* Hg$_{2}$Cd$_{2}$S$_{3}$Se (space group P3m1, #156): Stillinger-Weber (force field) lowest zone-center optical phonon frequency (negative if imaginary) 42.43 cm^-1
* Hf$_{2}$SiGe (space group Pmmm, #47): MACE-MPA-0 (machine-learned potential) lowest zone-center optical phonon frequency (negative if imaginary) 44.47 cm^-1
* S (space group P3$_{1}$21, #152): LDA (remark: doubtful: it relaxed to a cell whose proportions differ from the given one's by over 8%) lowest zone-center optical phonon frequency (negative if imaginary) 168.9 cm^-1
* SrAgAs (space group P6$_{3}$/mmc, #194): LDA lowest zone-center optical phonon frequency (negative if imaginary) 46.28 cm^-1
* Hf$_{3}$SnO$_{8}$ (space group Immm, #71), lattice fixed to that of Ti$_{3}$SnO$_{8}$: PBEsol lowest zone-center optical phonon frequency (negative if imaginary) -162.0 cm^-1, orientationally averaged electronic relative permittivity ε$_{r}$,∞ 4.606, long-wavelength refractive index n$_{∞}$ averaged over polarisation directions 2.146
* Ba$_{2}$GaTaO$_{6}$ (space group P4/mmm, #123): PET-OMAD-S (machine-learned potential) lowest zone-center optical phonon frequency (negative if imaginary) 89.64 cm^-1
* SrPbSn$_{2}$O$_{6}$ (space group P4/mmm, #123): SevenNet-0 (machine-learned potential) lowest zone-center optical phonon frequency (negative if imaginary) -92.22 cm^-1
* Cr$_{3}$Pb (space group Pm$\bar{3}$n, #223): MACE-MPA-0 (machine-learned potential) lowest zone-center optical phonon frequency (negative if imaginary) 52.53 cm^-1